Calculated properties

r²SCAN predicts that the (110) surface of GaInNAs in Pmc2₁ (thickness t = 9.9 Å) has an ionization potential of 5.3 eV.